Computed values

| Crystal | System | Method | Remark | d(Mo_ads–Mo_surf), shortest [angstrom] |
|---|---|---|---|---|
| Mo(CO)6 on clean Mo(110) | coverage 0.89 × 10¹⁴ cm⁻², molecular state | vdW-DF2 | partly dissociated, with a bond stretched by over 18% | 2.80 |